Computed values

When Mg2Ti(CN2)N2 (P2/c) is calculated with r2SCAN+rVV10, the E_form is -1.18 eV/atom.
When Mg4Cd2Pb3 (Immm) is calculated with r2SCAN, the E_form is -0.06 eV/atom.
We ran r2SCAN on monoclinic Co₂O₅S (C2/m) and found that its E_form is -1.27 eV/atom.
When monoclinic VSr₂O₄F (Pc) is calculated with r2SCAN, the E_form is -3.30 eV/atom.